Computed values

GeLa2Ni8Si [Immm] was studied in BEEF-vdW, where its density of states N(E) averaged over approximately E_F ± 0.4 eV equals 0.663 states/eV per atom and its formation energy referenced to the Cmmm phases of LaNi4Si and LaNi4Ge equals 0.229 meV per atom.